compound	case	functional	remark	ΔEIS vs. neutral site + H2(g) [eV]	relative energy of the transition state (zero: separated neutral site and H2 gas molecule) [eV]	EFS relative to neutral site + H2(g) [eV]
regular Si-N bond near the interface of Si2N2O on Si(001)	2.2 Å into the amorphous Si2N2O from interface 1, total charge 0, reaction: Si-N + H2 → Si-H + H-N	r2SCAN meta-GGA	one path at one site in one model; not checked against measurements	0.75	1.60	-0.08
an O vacancy near the interface of amorphous Al2O3 on bixbyite In2O3(001)	5.2 Å into the amorphous Al2O3 from interface 1, total charge 0, reaction: the O vacancy + H2 → 2 H on its cations	r2SCAN meta-GGA	one path at one site in one model; not checked against measurements	0.66	1.46	-0.86